Computed values

Calculations on a single gas-phase pair of neutral Al and Ag atoms (zero of energy at infinitely separated atoms, lowest electronic state obtained) with scalar-relativistic CCSD(T) (remark: not checked against measurements) yield a V(r = 1.1 Å) of 63.05 eV, a V(r = 1.2 Å) of 39.59 eV, a V(r = 1.3 Å) of 25.00 eV, a V(r = 1.4 Å) of 15.65 eV, a V(r = 1.5 Å) of 9.598 eV and a V(r = 1.6 Å) of 5.594 eV.
With r²SCAN+rVV10, we obtain for a Pca2_1 Hf$_{0.5}$Zr$_{0.5}$O$_{2}$ (101) slab in vacuum (12 cation layers) (polarization along the c axis, alternating Hf/Zr layers, bare surfaces) (remark: not checked against measurements; it may have no barrier to the lower form; only metastable) a vacuum level offset ΔE$_{vac}$ (positive polar face minus negative polar face) of -3.36 eV.